First-principles data

- clean Ru(0001) surface, surface Ru atom (bonded to 9 Ru, and to 2 C of the adsorbate; 0.1 Å above the adsorbate-free surface's top heavy atom; one of 2 alike) beside intact adsorbed HfCp2Cl2, surface concentration Γ = 0.99 nm⁻²: r2SCAN on r2SCAN+rVV10 geometries (remark: partly dissociated, with a bond stretched by over 18%) Bader charge of Ru (ground state) 0.09 e, Bader charge of Ru (with the core hole, counting its charge) -0.21 e